PBEsol on rescaled r2SCAN geometries predicts that a free-standing 1.75 nm thick (110) film of Au (Fm-3m) (12 atomic layers) has a N(EF) of 0.311 states/(eV atom).

r2SCAN+rVV10 gives Pca2₁ Hf₀.₅Zr₀.₅O₂ (Hf₁₆Zr₁₆O₆₄ SQS (one configuration), (001) film strained biaxially by -1%, collective polarization reversal with role reversal of polar and spacer layers) a mean anion displacement relative to the cations of 0.591 angstrom and an effective anion charge averaged over the switching path of -2.00 e.

DFT-HSE06 gives an N dangling bond (backed by two Si) near the interface of SiO2 on Si3N4 (6.0 Å into the amorphous Si3N4 from interface 2) (remark: one site in one model; the glass itself may hold the carrier; this method missed its lab check) a +1/0 CTL referenced to the VBM of amorphous Si₃N₄ of 0.17 eV.

HSE06 on r2SCAN geometries predicts that a Zn atom (bonded to 4 O; 3.70 Å from the defect) at an O vacancy (charge +2; the missing O was bonded to 1 In, 1 Ga and 2 Zn; nearest metals Zn at 2.2 Å, In at 2.5 Å, Ga at 2.7 Å, Zn at 3.0 Å and In at 3.5 Å) in amorphous InGaZnO4 (cooled at 3 K/ps) (remark: such values missed their lab check; a learned potential made the glass; includes a lasting rearrangement of the glass) has a C_Q (e²qQ/h) of ⁶⁷Zn of 27.8 MHz.

r2SCAN+rVV10 gives single Ir atom on suspended single-layer GaS with one V_S in the top face (as adsorbed, incident from above) a net Bader charge of Ir of -0.60 e, a Hirshfeld spin population of Ir, N↑ − N↓ of 0.79 Bohr magnetons, a total spin moment M_tot of 1 Bohr magnetons and a closest Ir–Ga distance of 2.38 angstrom.

DFT-HSE06 predicts that silicon substituting for aluminum paired with the aluminum vacancy in corundum (alumina) (charge -1, spin 1/2, about C1 symmetry, nucleus: O with 3 Al at 1.77 to 1.84 Å, 2.7 Å from the atom with the most spin) has a l = 1 component of the spin population in the atom's PAW sphere of 0.022 electrons.

r2SCAN+rVV10 predicts that layered hexagonal (held flat) AlN (clamped to the wurtzite phase's (0001) plane at -3% biaxial strain) (remark: not checked against measurements) has a lattice parameter a of 3.011 angstrom and a c of 4.570 angstrom.

RPBE//rev-vdW-DF2 predicts that atomic Br adsorbed on Si/Ti-terminated C54-TiSi2(131) (axes a < b < c) (remark: the same calculation in rev-vdW-DF2 missed its lab check) has a surface binding energy of the adsorbate, Eb (negative if bound) of -3.31 eV and a ΔE_form (ref. HBr(g) and H₂(g)) of -1.72 eV.

r2SCAN+rVV10 predicts that the etch step HCl(g) → Cl (on 3 Ta) + H (on 3 Ta) (HCl breaking its H-Cl bond) on Ta(110) at zero adsorbate coverage (A = 1.23 nm² per surface cell) (remark: not checked against measurements; no saddle was found) has an Ea from the initial state of the path of 0.00 eV.

PBE0-D3(BJ)//ωB97X-D3(BJ) gives the gas-phase ion-pair formation e⁻ + Ru(EtCp)Me(CO) → Ru(EtCp)Me⁻ + CO⁺ + e⁻ (remark: not checked against measurements; a ground state's spin is unsure) an Eth (thermochemical, 0 K) of 15.72 eV.

DFT-r2SCAN gives Si on the Ni site at the coincidence interface between NiAl(110) and O-terminated α-quartz SiO₂(0001) (most open Ni site, solute density 1/1.74 nm⁻², coincidence cell 15:8, twist 30°, ε(SiO₂) = 2.9%, 0.8%) (remark: not checked against measurements; an idealized interface, with no sites tried inside the SiO2; the partner has distorted) a solute segregation energy, referenced to a substitutional site in bulk NiAl (negative values favour segregation) of -1.86 eV.

DD-PBE0 gives amorphous Ga-Zn-O (Ga:Zn = 1:1) containing one interstitial O₂ molecule (void-adjacent site where it sits as triplet O₂ in charge state 0, one O not bonded to any metal, the other bonded to Zn at 2.39 Å) (remark: a learned potential made the glass; not checked against measurements, and a related check on crystals missed; one site in one model) a U_eff of 0.69 eV.